Simulation summary

Task: estimate the LAK result for a neutral Ta-on-Lu antisite (site 1 of 2) in Lu2TaNbO8 (P2) (24-atom cell, from the pure elements) (remark: doubtful: it includes the strain energy of another functional's geometry).
Answer: E_f 5.21 eV

Q: What does PW91 give for orthorhombic TiTaSi₄ (Amm2)?
A: The density of states within about 0.2 eV of the Fermi energy is 0.431 states/eV per atom.